First-principles data

At the r²SCAN with semicore states level, an O atom (bonded to 1 Ga and 3 Zn at 1.88 to 2.04 Å) in low-density amorphous InGaZnO4 (5.24 g/cm³) (pristine, quenched model 1) (remark: such values missed their lab check; a learned potential made the glass; the sign means little, as η is near 1) shows a quadrupole coupling C_Q of ¹⁷O of 1.92 MHz.
At the transition-state theory on HSE06-D3(BJ)//r²SCAN+rVV10 level, H2 adsorbed on methylated amorphous SiO2 (a model of SiOCH), with 2.8 Si-CH3 and 1.4 OH per nm², carrying the product of O-H* + Ru(tmm)(CO)3 → O-Ru(CO)3(tmm·H)* (supercell area of 1.45 nm²) (remark: not checked against measurements; one patch of a glass that a learned potential made; the precursor's own reaction is doubtful; the slab may have a lower form) shows a log10 of the rate constant of molecular desorption in s⁻¹ (150 °C) of 12.7, a log10 of the rate constant of molecular desorption in s⁻¹ (250 °C) of 12.7, a log10 of the rate constant of molecular desorption in s⁻¹ (350 °C) of 12.7 and a log10 of the rate constant of molecular desorption in s⁻¹ (450 °C) of 12.6.